Simulation summary

## In3Ga2Al2P7 in I-4m2
r2SCAN results
remark: without LO-TO splitting
maximum zone-center phonon frequency (no LO-TO splitting): 451 1/cm

## Sr2AlGeP in P21/m, #11
PBEsol+D3(BJ) results
remark: doubtful: it includes the strain energy of another functional's geometry
E_form: -0.77 eV per atom

## MgO in Pm-3m, #221
RPA@r²SCAN results
total energy with respect to the NaCl-type structure: 809.0 meV/atom

## GaAl5As6 in P3m1, #156
HSE06 results
calculated lowest direct bandgap: 2.192 eV

## Ag2AuIn in F-43m, #216
LAK results
density of electronic states g(E) within roughly 0.2 eV on either side of the Fermi level: 0.254 states/eV per atom

## HfZrMoTe6 in P3m1
HSE12+SOC results
calculated VBM–CBM gap: 0.00 eV

## BaAg2SnS4 in I222, #23
B1WC results
calculated VBM–CBM gap: 1.41 eV
experiment: band gap = 1.88 eV (orthorhombic, single crystal)

## Sr2ZnAgP2 in P-6m2
HSE06 results
calculated VBM–CBM gap: 0.00 eV